Computed values

| Compound | System | Theory | Remark | X-ray absorption cross-section σ at O K-edge peak 1 of 3 [Mb] | O K-edge XANES peak height (absolute cross section, 2nd of 3 peaks) [Mb] | O K-edge absorption cross section at the 3rd of 3 peaks [Mb] |
|---|---|---|---|---|---|---|
| amorphous InGaZnO4 of low density (4.75 g/cm³) | O atom (of a hydroxyl; neighbours Zn at 2.11 Å (which has 4 O), In at 2.24 Å (5 O), Zn at 2.25 Å (4 O); H at 0.975 Å; 0.98 Å from the defect) at interstitial H (charge +1; as a hydroxyl; nearest metals Zn at 2.4 Å, Zn at 2.4 Å, Ga at 2.7 Å, In at 2.9 Å and Zn at 3.4 Å), 1 eV broadening, energy scale calibrated to ZnO's measured peak | LAK with a full core hole on r2SCAN geometries | not checked against measurements; a learned potential made the glass | 1.29 | 0.94 | 0.66 |